Computed values

Compound, Space group, Case, Theory, Remark, Result
Hf2CoAl3, #166, -, r²SCAN, -, ΔHf -0.5 eV/atom
YAlTeO6, P-31c, -, r²SCAN, -, ρ 5.28 g cm⁻³; energy above the lowest-energy combination of other phases -11 meV per atom; E_coh 5.60 eV/atom
Sr3CaHf4O12, #6, -, r2SCAN+rVV10, -, ΔHf -3.7 eV/atom
Pt4B3, #15, -, r²SCAN, -, calculated energy band gap 0.0 eV
MgInF5, #15, -, r2SCAN+rVV10, -, calculated energy band gap 5.6 eV
ZrTaCo4, F-43m, -, r²SCAN, -, energy cost of the most favourable interchange of two atoms of different species -0.48 eV
Bi3OTe3, #176, -, r2SCAN+rVV10, -, ΔHf -0.4 eV/atom
AlB2-type BaGa2, -, -, r2SCAN+rVV10, -, ΔHf -0.6 eV/atom
MoRu4Al3, #123, -, r²SCAN, -, ρ 8.84 g cm⁻³; energy above the lowest-energy combination of other phases -34 meV per atom; E_coh 5.83 eV/atom; electronic DOS g(EF) 0.32 per eV per atom
Ta2WOs, Fm-3m, (110) surface, r²SCAN, -, surface formation energy 3.3 J/m^2
half-Heusler TiRhSb, F-43m, -, r²SCAN, -, G-modulus 62 GPa; E-modulus 164 GPa
antifluorite dimagnesium carbide, -, aluminum interstitial defect (Al_i), a hydrogen-like model (on r2SCAN's band mass), a hydrogen-like estimate, depth of the defect donor level below the conduction band edge (DD-RSH-CAM functional) 0.02 eV